DFT results

[HSE06@PBE] ZnCdS2, (11-20) surface slab, about 8 Å thick (on the ordered crystal's own axes), with Te for the outermost S: E_vac − E_VBM = 6.46 eV
[HSE06] CaFeP2O7 (P-1), neutral O vacancy (site 7 of 7), 44-atom cell: calculated occupied-unoccupied gap = 3.359 eV, cell spin magnetic moment = 16 μ_B, maximum spin magnetic moment on a single atom = 3.746 μ_B
[PBE] GeSi3 (P-4m2, #115), neutral Va(Ge), 64-atom cell (remark: doubtful): cell spin magnetic moment = 0.228 μ_B, maximum spin magnetic moment on a single atom = 0.012 μ_B
[PBEsol] CuPt-ordered InGaP2 (R3m), (11-20) surface, 8.0 Å film: calculated band gap Eg = 1.25 eV; vs expt.: bulk InGaP2 (CuPt-ordered, R3m): band gap 1.8 eV (298 K, spontaneously ordered sample, approximate value)
[HSE06@PBE] HfO2 (100) surface (Pca21, #29), 5.3 Å film: EA = 2.64 eV; vs expt.: HfO2 (phase not stated): electron affinity 2.5 eV
[PBEsol] ZrHf2C3 (P-3m1, #164): density of states within about 0.2 eV of the Fermi energy = 0.144 states/eV per atom
[r²SCAN+D4] GaInSSe (R3m, #160), two-dimensional crystal, 1 layer (remark: doubtful: it includes the strain energy of another functional's geometry): E_form = -0.62 eV per atom
[PBEsol] GaAlNP (Cm), (010) surface, 8.7 Å film: surface energy = 0.81 J/m2
[PBEsol] Ag2La (Fd-3m, #227) (remark: doubtful): density of states within about 0.4 eV of the Fermi energy = 1.000 states/eV per atom
[PBEsol] HgMgSe2 (P-4m2, #115): directional harmonic mean hole mass ⟨1/mh*⟩⁻¹ = 0.176 m0, highest zone-center phonon frequency of the computed cell = 278.0 cm⁻¹
[PET-MAD-S 1.6 (machine-learned potential)] Cd2NF (R-3m, #166): E_form = -0.63 eV per atom
[PBEsol] Al2CoRu (110) surface (P4/mmm, #123), 4.1 Å film: density of states within about 0.2 eV of the Fermi energy = 1.354 states/eV per atom, spin polarisation near the Fermi level = -43.17 %, maximum spin magnetic moment on a single atom = 0.984 μ_B
[r²SCAN+rVV10] Mo2WTa (110) surface (Fm-3m, #225), 9.0 Å film: calculated band gap Eg = 0.00 eV
[LDA] In5AsSb4 (I-4m2), Ti substituting for In (site 3 of 3), 10% Ti (remark: doubtful: the moment doesn't fit the electron count, so bands are partly filled on this k-mesh): cell spin magnetic moment = 0.556 μ_B, maximum spin magnetic moment on a single atom = 0.594 μ_B
[PBE] GaInSTe (100) surface (Pmn21, #31), 8.2 Å film: calculated band gap Eg = 0.50 eV
[PBE] Na4MgTe2Br2 (I4/mmm): atomic volume = 28.1 Å3/atom